r2SCAN meta-GGA run on MnFe2CuN [P4/mmm] finished: unscreened plasma energy of free electrons = 3.21 eV, least unscreened plasma energy over polarisations = 3.00 eV, lowest plasmon = 12.39 eV, sunlight absorbed by an opaque piece = 50 %, daylight through a 10 nm film = 28 %, width of hyperbolic range = 0.00 eV
r2SCAN meta-GGA run on ZrTi3As2P2 [No. 156] finished: unscreened plasma energy of free electrons = 2.61 eV, least unscreened plasma energy over polarisations = 1.96 eV, lowest plasmon = 19.38 eV, sunlight absorbed by an opaque piece = 47 %, daylight through a 10 nm film = 27 %, width of hyperbolic range = 0.00 eV
r2SCAN meta-GGA run on U2PtAl3 [No. 194] finished: unscreened plasma energy of free electrons = 2.29 eV, least unscreened plasma energy over polarisations = 2.10 eV, lowest plasmon = 15.88 eV, plasmonic quality −ε1/ε2 at 633 nm = 0.06, sunlight absorbed by an opaque piece = 41 %, daylight through a 10 nm film = 20 %
r2SCAN meta-GGA run on VWCr2 [No. 216] finished: unscreened plasma energy of free electrons = 5.48 eV, lowest plasmon = 11.00 eV, sunlight absorbed by an opaque piece = 39 %, daylight through a 10 nm film = 14 %, mean interband ε2 from 800 to 2500 nm = 34
r2SCAN meta-GGA run on Ni2CuSn [Fm-3m] finished: unscreened plasma energy of free electrons = 6.87 eV, lowest plasmon = 14.05 eV, plasmonic quality −ε1/ε2 at 633 nm = 0.25, sunlight absorbed by an opaque piece = 39 %, daylight through a 10 nm film = 43 %, mean interband ε2 from 800 to 2500 nm = 7.5
r2SCAN meta-GGA run on YSc3Se4 [No. 65] finished: unscreened plasma energy of free electrons = 5.64 eV, lowest plasmon = 2.57 eV, width of clear window above plasmon = 0.00 eV, plasmonic quality −ε1/ε2 at 633 nm = 1.5, sunlight absorbed by an opaque piece = 36 %, daylight through a 10 nm film = 77 %
r2SCAN meta-GGA run on Pd3Sn [No. 59] finished: unscreened plasma energy of free electrons = 6.08 eV, least unscreened plasma energy over polarisations = 5.24 eV, plasmonic quality −ε1/ε2 at 633 nm = 0.42, sunlight absorbed by an opaque piece = 35 %, daylight through a 10 nm film = 30 %, width of hyperbolic range = 0.00 eV
r²SCAN+rVV10 run on Zr2CBi2 [No. 166] finished: unscreened plasma energy of free electrons = 5.39 eV, least unscreened plasma energy over polarisations = 1.52 eV, lowest plasmon = 16.31 eV, plasmonic quality −ε1/ε2 at 633 nm = 0.11, sunlight absorbed by an opaque piece = 42 %, daylight through a 10 nm film = 23 %